LDA predicts that As2 Bi3 Ga1 In4(1 0 0) surface (space group I-4m2) (t_film = 9.2 Å) has a workfunction of 4.34 eV. PBEsol predicts that the (010) surface of alpha-TiO (space group C2/m) (8.3 Å film) has a workfunction of 2.84 eV. In the lab, TiO (phase not stated) shows a work function of 4.7 eV (photoemission spectroscopy).